| Formula | Case | Functional | Remark | Result |
|---|---|---|---|---|
| oxidative attack of aqueous peroxyacetic acid on the Ge–Si bond of the Ge(OSiH<sub>3</sub>)(SiH<sub>3</sub>)<sub>2</sub>-SiH<sub>3</sub> cluster used to model SiGe below its native oxide | multistep oxidation in 1 M etchant with 3 extra explicit solvent waters | ωB97M-V/SMD//B3LYP-D4 | this method missed its lab check | relative Gibbs energy of the pre-reactive complex (25 °C, separated reactants as zero) 19.0 kJ/mol; ΔG‡(TS1) vs. separated reactants (Si–O formation + H transfer, 25 °C) 81.6 kJ/mol; free energy of the intermediate before bond cleavage with respect to the isolated reactants at 25 °C 71.6 kJ/mol; Gibbs energy of the second transition state relative to the separated reactants (Ge-O forms, Ge-Si breaks, O-O breaks and H transfer, 25 °C) 84.4 kJ/mol; G(product complex) − G(separated reactants) at 25 °C -433.6 kJ/mol |
| GeH<sub>2</sub>(GeH<sub>3</sub>)-GeH<sub>3</sub> + HO<sub>2</sub>⁻ reaction (aqueous Ge-Ge oxidation, cluster model of Ge) | oxidation by a one-step mechanism, 1 mol dm⁻³ etchant, 3 explicit water molecules added | ωB97M-V/C-PCM//B3LYP-D4 | this method missed its lab check | relative Gibbs energy of the pre-reactive complex (25 °C, separated reactants as zero) 28.5 kJ/mol; G(product complex) − G(separated reactants) at 25 °C -318.1 kJ/mol |
| oxidation of the Si–H bond in SiF<sub>3</sub>-H by H<sub>2</sub>O<sub>2</sub> in aqueous solution | multistep oxidation in 1 M etchant with 3 extra explicit solvent waters | DLPNO-CCSD(T)/CBS//B3LYP-D4 plus ωB97M-V/SMD solvation | this method missed its lab check | relative Gibbs energy of the pre-reactive complex (25 °C, separated reactants as zero) 35.9 kJ/mol; relative Gibbs energy of the intermediate adduct (25 °C, separated reactants taken as zero) 40.8 kJ/mol; ΔG‡ of TS2 for H transfer with O–H formation, Si–H cleavage and O–O cleavage at 25 °C, measured from the separated reactants 79.4 kJ/mol; G(product complex) − G(separated reactants) at 25 °C -430.7 kJ/mol |
| wet-chemical oxidation by aqueous H<sub>2</sub>O<sub>2</sub> of the Si-Si bond of Si(OH)<sub>2</sub>-Si on a Si(100)-like edge of a 10-atom Si cage cluster passivated with H | multistep oxidation in 1 M etchant with 3 extra explicit solvent waters | PBE0-D3(BJ)/SMD//B3LYP-D4 | this method missed its lab check | relative Gibbs energy of the pre-reactive complex (25 °C, separated reactants as zero) 16.6 kJ/mol; relative Gibbs energy of the intermediate adduct (25 °C, separated reactants taken as zero) 67.1 kJ/mol; Gibbs free energy of TS2 (Si–O bond formation, Si–Si and O–O bond cleavage, 2 H transfers) relative to the separated reactants at 25 °C 69.4 kJ/mol; G(product complex) − G(separated reactants) at 25 °C -480.5 kJ/mol |
| H<sub>3</sub>O⁺-assisted cleavage of the Ga–O bond by HF in water for the Ga(OH)<sub>2</sub>(H<sub>2</sub>O)-OGa(OH)<sub>2</sub>(H<sub>2</sub>O) cluster model of Ga<sub>2</sub>O<sub>3</sub> | 3 additional explicit water molecules, 1 M preassociated etchant, incoming ligand binds to the metal first | ωB97M-V/SMD//B3LYP-D4 | this method missed its lab check; includes the metal's uptake of water; the metal may hold too few waters; forms with a further bridge, which can be much lower, were left out | relative Gibbs energy of the pre-reactive complex (25 °C, separated reactants as zero) -39.7 kJ/mol; Gibbs free energy of the first transition state (Ga-F bond formation) relative to the separated reactants at 25 °C -14.3 kJ/mol; relative free energy of the pre-cleavage intermediate carrying a new non-aqua ligand on the metal (25 °C, sum of isolated reactants set to zero) -88.4 kJ/mol; free energy of the second transition state (Ga–O bond breaking and hydrogen transfer) with respect to the isolated reactants at 25 °C -37.3 kJ/mol; G(product complex) − G(separated reactants) at 25 °C -49.9 kJ/mol |
| aqueous cleavage of the Si-O bond of SiF2-O in the ring SiF2O(SiH2O)3 (a cluster model of SiO2) by F⁻ | microsolvated by 3 extra waters, 1 mol/L etchant, associative route | r²SCAN-D4/SMD//B3LYP-D4 | this method missed its lab check | relative Gibbs energy of the pre-reactive complex (25 °C, separated reactants as zero) 14.2 kJ/mol; relative free energy ΔG of the adduct IM1 at 25 °C (separated reactants taken as zero) -17.4 kJ/mol; G(TS2) − ΣG(isolated reactants) for the Si–O bond-forming step at 25 °C 1.6 kJ/mol; Gibbs free energy of the second intermediate (adduct) relative to the separated reactants at 25 °C -8.2 kJ/mol; Gibbs free energy of TS3 (3 H transfers) relative to the separated reactants at 25 °C 20.1 kJ/mol; Int3 adduct free energy vs. free reactants (25 °C) 14.9 kJ/mol |
| aqueous reaction of HCl with Si(NHSiH<sub>3</sub>)<sub>2</sub>(OH)–NHSiH<sub>3</sub> (a molecular model of silicon nitride) to cleave the Si–N linkage | microsolvated by 3 additional H2O, c(preassociated etchant) = 1 mol/L, associative path | ωB97M-V/C-PCM//B3LYP-D4 | this method missed its lab check | relative Gibbs energy of the pre-reactive complex (25 °C, separated reactants as zero) -2.9 kJ/mol; Gibbs free energy of the first transition state (Si-Cl bond formation) relative to the separated reactants at 25 °C 37.6 kJ/mol; relative Gibbs energy of the intermediate adduct (25 °C, separated reactants taken as zero) 38.2 kJ/mol; Gibbs energy of the Si–N cleavage transition state (TS2) at 25 °C measured from the reactants at infinite separation 41.4 kJ/mol; G(product complex) − G(separated reactants) at 25 °C 12.9 kJ/mol |
| Al–F bond cleavage in AlF<sub>2</sub>(H<sub>2</sub>O)<sub>3</sub>-F by HF in aqueous solution | 3 additional explicit H₂O, etchant at 1 mol L⁻¹, path starting with binding of the new group at the metal center | PBE0-D3(BJ)/SMD//B3LYP-D4 | this method missed its lab check | relative Gibbs energy of the pre-reactive complex (25 °C, separated reactants as zero) -7.4 kJ/mol; ΔG‡(TS1) vs. separated reactants (Al–F formation + H transfer, 25 °C) 16.5 kJ/mol; relative free energy of the pre-cleavage intermediate carrying a new non-aqua ligand on the metal (25 °C, sum of isolated reactants set to zero) -20.6 kJ/mol; free energy of the second transition state (Al–F bond breaking and hydrogen transfer) with respect to the isolated reactants at 25 °C 16.2 kJ/mol; G(product complex) − G(separated reactants) at 25 °C -6.5 kJ/mol |